DFT results

| Compound | Symmetry | Case | Theory | Remark | Result |
|---|---|---|---|---|---|
| SiC | P6_3mc, #186 | two-layer Shockley-type stacking fault with the Zhdanov sequence (6,2) on (0001), 4H polytype, Zhdanov numbers counted towards the Si face, under 3% tensile strain along the plane's normal, counting the work against that constant stress | r2SCAN meta-GGA | - | expansion normal to the fault plane -0.015 angstrom; electron potential-energy step across the fault, towards the cation face -0.188 eV |
| InAs | F-43m, #216 | intrinsic-type stacking fault on the (111) plane, in a short supercell | r2SCAN meta-GGA | - | expansion normal to the fault plane 0.02 angstrom |
| intrinsic fault in the (111) stacking of a random fcc Cu0.833Zn0.167 alloy | - | without segregation | r2SCAN meta-GGA | rough | expansion normal to the fault plane 0.01 angstrom |
| Os | P6_3/mmc, #194 | growth-type intrinsic stacking fault (I1) on (0001), under 2% compressive biaxial strain in the plane | r2SCAN meta-GGA | rough | expansion normal to the fault plane 0.03 angstrom |